Computed values

Formula; Space group; System; Method; Result
Ti(AsO4)F; C2/c; -; DFT-r2SCAN; "Ti phonon band center 321 cm-1; As phonon band center 327 cm-1; O phonon band center 464 cm-1; F phonon band center 305 cm-1"
La(CN2)F; Cmcm; free holes; HSE06+SOC; "Seebeck coefficient (1e+18 cm⁻³ doping, 900 K) 639 μV K⁻¹; Seebeck coefficient (1e+19 cm⁻³ doping, 900 K) 441 μV K⁻¹; Seebeck coefficient (1e+20 cm⁻³ doping, 900 K) 249 μV K⁻¹; Seebeck coefficient (1e+21 cm⁻³ doping, 900 K) 96 μV K⁻¹"